Calculated properties

M'-type lutetium orthotantalate, Lu vacancy (V_Lu) | r2SCAN with HSE06 band edges (remark: further charges may be stable) | transition level above valence band (-2/-3): 1.57 eV | transition level below conduction band (-2/-3): 4.18 eV
theta-aluminium oxide, oxygen–aluminum divacancy (V_O–V_Al) | HSE06 | transition level above valence band (+2/+1): 0.09 eV | transition level below conduction band (+2/+1): 6.48 eV | transition level above valence band (+1/0): 0.84 eV | transition level below conduction band (+1/0): 5.73 eV | transition level above valence band (0/-1): 1.56 eV | transition level below conduction band (0/-1): 5.01 eV